Within optB88-vdW on rev-vdW-DF2 geometries, an ordered monolayer of the alcohol C4H10O (R-OH → RO* + ½ H2, R = butyl) on unmodified copper (111) (5.21 molecules per nm², 2 per cell) (remark: not checked against measurements) is found to have a reaction energy per molecule relative to the uncoated surface and gas-phase molecules (negative = favorable) of -0.60 eV.